Calculated properties

## S3 Se2 Te1 Tl3 Y3 in Cm, No. 8
DFT-PBEsol results
bulk modulus B0: 44 GPa